Simulation summary

Compound & Case & Method & Remark & Result \\
\hline
fcc Cu(111) / Ti-terminated Mn5Si3-type Ti5Si3(10-10) junction & stack given from the bottom upwards, 20:3 matched surface cells, coherency strain up to 1.8%, azimuthal misorientation 3° between successive crystals' close-packed rows & r²SCAN + Landauer transport & this method missed its lab check on sharp joins of pure metals; an idealized interface & RA product 3.15 fΩ m²; electron reflection coefficient R (mean), bottom Cu side incidence 83.0 %; mean interface reflection probability for electrons from the upper Ti$_5$Si$_3$ 35.7 %; ballistic Landauer conductance per unit area 0.1886 ×10¹⁵ S/m² \\
the fcc Ir(111) / 6.9 Cl atoms per nm² / fcc Ir(111) junction & listed from the bottom up, close-packed rows parallel, the two leads aligned & PBEsol with spin–orbit coupling + Landauer transport & the same calculation in r2SCAN missed its lab check on sharp joins of pure metals; an idealized interface & RA product 0.897 fΩ m²; mean reflection coefficient for electrons 61.9 %; ballistic Landauer conductance per unit area 0.6900 ×10¹⁵ S/m² \\
Σ3 (110) twist grain boundary in fcc Al & - & PBEsol + Landauer transport & the same calculation in r2SCAN missed its lab check & RA product 0.360 fΩ m²; mean reflection coefficient for electrons 34.3 %; ballistic Landauer conductance per unit area 0.9522 ×10¹⁵ S/m² \\
the (43-73) twin boundary in WC-type TaN & - & r²SCAN + Landauer transport & this method missed its lab check on pure metals' clean boundaries; sensitive to the cell, as the crystal has few channels & RA product 59.7 fΩ m²; mean reflection coefficient for electrons 66.6 %; ballistic Landauer conductance per unit area 0.01115 ×10¹⁵ S/m² \\